{"compound": "0.5 ML O(3-fold hollow)/Mo(110)-(2×1)", "system": "surface Mo atom (bonded to O and 10 Mo, and to C of the adsorbate; 1.0 Å below the adsorbate-free surface's top heavy atom) beside reacted AlEt3 (split into C4H10Al (on O) and C2H5 (on Mo)), surface coverage 0.89 nm⁻²", "method": "PBEsol ΔSCF on r2SCAN+rVV10 geometries", "remark": "its lab check passed, but had no case like this; other products may be lower", "core-level Mo 3d5/2 binding energy (from the Fermi level, calibrated to one measured line) [eV]": 228.12, "core-level Mo 3d5/2 binding-energy shift (relative to the substrate's own line) [eV]": 0.22}